- CuAg2InTiSe4 (P-42m): DFT-HSE06 (remark: doubtful: the cell and its end members may not have kept one structure) excess enthalpy over a mechanical mixture of P-43m Ag3InTiSe4 and P-43m Cu3InTiSe4 -15.57 meV/atom